{"formula": "the reaction Nb(CH3)3Cl* → Nb(CH3)3* + Cl* on Si-terminated NbSi2(10-12)", "xc": "RPBE//rev-vdW-DF2", "remark": "the barrier may be far too high, as the path may not begin at the reactant's lowest pose", "transition-state energy relative to the adsorbed reactant [eV]": 0.54}
{"formula": "reaction Mo(N(CH3)2)4* → Mo(CH3NCH2)(N(CH3)2)3* + H* on Si-terminated hexagonal MoSi2(10-11)", "xc": "r2SCAN+rVV10//rev-vdW-DF2", "remark": "the same calculation in rev-vdW-DF2 missed its lab check; the barrier may be too low, as DFT didn't follow the whole path", "transition-state energy relative to the adsorbed reactant [eV]": 1.26, "apparent activation energy relative to the gas-phase reactant [eV]": -1.63}
{"formula": "loss of F⁻ from NbF5(CO) on gas-phase electron attachment to leave neutral NbF4(CO)", "xc": "PBE0-D3(BJ)//ωB97X-D3(BJ)", "remark": "not checked against measurements", "thermodynamic threshold energy at 0 K [eV]": 1.82}
{"formula": "the gas-phase dissociative electron attachment e⁻ + GeCl3(OCH2CF3) → GeCl2(OCH2CF3)⁻ + Cl", "xc": "B2GP-PLYP-D3(BJ)//ωB97X-D3(BJ)", "remark": "not checked against measurements", "thermodynamic threshold energy at 0 K [eV]": -0.09}